Computed values

a mean-field microkinetic model on optB88-vdW//rev-vdW-DF2 (worse than guessing on published processes) predicts that thermal ALD, film: MoSi2, starting surface: tetragonal MoSi2(112), Si-terminated, pulse sequence: MoCl5, Si3H8 (doses: 10 Pa for 2 s then 100 Pa for 10 s, with 5 s purges) (remark: this model missed its lab check; some by-products' volatility is assumed; saturation is unsure, as dense layers rebuild the surface; etching; that may be false, as this functional puts deposition too far uphill; the amount may depend on the film's assumed reach) has a net growth per cycle (GPC) of Mo at 200 °C of -2.5 atoms/nm², a net growth per cycle (GPC) of Si at 200 °C of -4.9 atoms/nm², a net growth per cycle (GPC) of Mo at 300 °C of -5.0 atoms/nm², a net growth per cycle (GPC) of Si at 300 °C of -10 atoms/nm², a net growth per cycle (GPC) of Mo at 400 °C of -5.0 atoms/nm² and a net growth per cycle (GPC) of Si at 400 °C of -10 atoms/nm². a mean-field microkinetic model on optB88-vdW//rev-vdW-DF2 (worse than guessing on published processes) gives Mo growth on Mo(110) by thermal ALD, half-cycle A: Mo(PF3)6, half-cycle B: H2 (doses: 10 Pa for 2 s then 100 Pa for 10 s, with 5 s purges) (remark: this model missed its lab check; no growth of Mo; that may be false, as this functional puts deposition too far uphill) a net growth per cycle (GPC) of Mo at 100 °C of 0.00 atoms/nm², a net growth per cycle (GPC) of Mo at 200 °C of 0.00 atoms/nm², a net growth per cycle (GPC) of Mo at 300 °C of 0.00 atoms/nm² and a net growth per cycle (GPC) of Mo at 400 °C of 0.00 atoms/nm². a mean-field microkinetic model on optB88-vdW//rev-vdW-DF2 (worse than guessing on published processes) gives thermal ALD of Mo3Si on Si-terminated Mo3Si(110) from MoOCl4, then SiH4, then H2 (doses: 10 Pa for 2 s then 100 Pa for 10 s then 100 Pa for 10 s, with 5 s purges) (remark: this model missed its lab check; some by-products' volatility is assumed; saturation is unsure, as dense layers rebuild the surface; self-limited growth, off the film's composition; the amount may depend on the film's assumed reach) a net growth per cycle (GPC) of Mo at 300 °C of 1.2 atoms/nm², a net growth per cycle (GPC) of Si at 300 °C of 2.4 atoms/nm², a net growth per cycle (GPC) of Mo at 400 °C of 3.0 atoms/nm² and a net growth per cycle (GPC) of Si at 400 °C of 6.0 atoms/nm².